DFT results

Within LDA, the (11-20) surface of wurtzite ZnTe (P63mc) (6.5 Å film) is found to have an ionization potential (IP) of 5.72 eV. In experiments on ZnTe (F-43m), the ionisation energy is 5.79 eV.

Within PET-OMat-S (machine-learned potential), FeCoPt2 (Pmmm) is found to have an atomic volume of 13.1 Å3/atom.

CdMg₂O₄Zn (Amm2) was studied in r2SCAN, where its harmonic mean of the directional hole effective masses equals 2.345 m₀, its G_Hill equals 29.31 GPa, its Young's modulus (Voigt–Reuss–Hill average) equals 81.05 GPa, its Poisson's ratio from the Hill-averaged bulk and shear moduli equals 0.383 and its longitudinal acoustic velocity (polycrystalline average) equals 5.859 km s⁻¹.

Within PBEsol, Zn-site Ga (next to 3 S and 1 Te) in ordered ZnS₀.₅Te₀.₅ (R3m) (12.5% Ga substitution) is found to have a unit-cell parameter a of 4.102 Å, a cell parameter along the c axis of 19.70 Å, an average bond length at the dopant site (4 nearest neighbors) of 2.582 Å and a volumetric strain based on volume per atom of 2.118 %.

Within PBEsol, the (10-10) surface of LaPtIn (P-62m) (13.2 Å film) is found to have a vacuum work function of 2.93 eV.

Fe₂Ni₃Ru (P4/mmm) was studied in PET-OMat-S (machine-learned potential), where its atomic volume equals 11.7 Å3/atom.

Au-site Cu (next to 2 Ag and 10 Au) in AgAu₇ (Fm3̄m) (1/28 substitution) was studied in r2SCAN, where its substitution energy E_sub equals 0.09 eV.

Within PBEsol, the (11-20) surface of SrZrO2 (R3m) (3.6 Å film) is found to have a vacuum work function of 2.43 eV.

Within revPBE, the (11-20) surface of CaGaGeH (P3m1) (10.4 Å film) is found to have an ionization potential (IP) of 4.03 eV.

ordered Si₁.₅Sn₀.₅C (Cm) was studied in rSCAN (remark: doubtful: it includes the strain energy of another functional's geometry), where its E_f equals 0.57 eV per atom.

Within PBE, rock-salt yttrium monoantimonide(001) surface (Fm3̄m) (18.6 Å thick film) is found to have a vacuum work function of 4.17 eV.

A neutral S vacancy (site 2 of 5) in Cd7S5Te2 (R3m) (42-atom cell, from the pure elements) was studied in r2SCAN+rVV10 (remark: doubtful: it includes the strain energy of another functional's geometry), where its energy of formation equals 2.53 eV.